Calculated properties

At the PBEsol (partly with r²SCAN force constants) + T-matrix and Boltzmann transport level, substitutional Te on the C site in 4H-silicon carbide [No. 186] (polytype 4H, cubic (k) C site, charge state +2, N_def = 1E20 cm^-3, temperature 300 K, RTA solution, carrier scattering of phonons omitted) (remark: the same calculation in r2SCAN missed its lab check on dopants that give free carriers; the defect's scattering is probably a little low; from a small supercell, whose images affect the defect strongly) shows a 50% accumulation frequency of the lattice thermal conductivity of 2.6 THz and a phonon MFP at 50% thermal conductivity accumulation of 240 nm.